crystal; symmetry; system; functional; lowest zone-center optical phonon frequency (negative if imaginary) [cm^-1]
monoclinic InSe; -; biaxial ε_∥ = +1.5%, (010) plane; PET-OMAD-S+D3(BJ) (machine-learned potential); 41.52
TiCrC2; No. 123; -; PET-OMat-S (machine-learned potential); 188.1
NiAs2; No. 15; -; PBE; 93.64
antifluorite Li2Te; No. 225; under uniaxial strain of +2.25% in the [001] direction; PBE; 240.5
YSc2InN4; No. 119; -; SevenNet-l3i5 (machine-learned potential); 145.4
Li3NbTe3S; No. 160; -; PBE; 33.45
Ca2RuTaO6; No. 87; -; MACE-MPA-0 (machine-learned potential); -128.4
FeBr3; No. 148; -; rVV10; 56.84
ZrPtS2Se2; -; two-dimensional (2D) nanosheet, under an in-plane biaxial strain of +0.75%; r²SCAN; 65.47
LaPdInO4; No. 107; -; MACE-MPA-0 (machine-learned potential); -85.07
TiTaC; P3m1; -; r²SCAN; 157.1
Be3MnCoZn3; No. 115; -; MACE-MPA-0 (machine-learned potential); 119.1